DFT results

Q: What does r2SCAN give for Na2Ca2O6 (space group No. 199)?
A: The heat of formation is -1.71 eV atom⁻¹.

Q: What does r²SCAN+U give for UBO4 (space group No. 141)?
A: The heat of formation is -3.06 eV atom⁻¹.